Computed values

According to HSE06-D3//r2SCAN+rVV10, the N2/β-Si3N4(0001) adsorption system with site densities of 6.0 per nm² for NH2 and 6.0 per nm² for NH (molecular adsorbate, areal density 0.67 nm⁻²) (remark: not checked against measurements) has an adsorption energy (negative if bound) of -0.14 eV.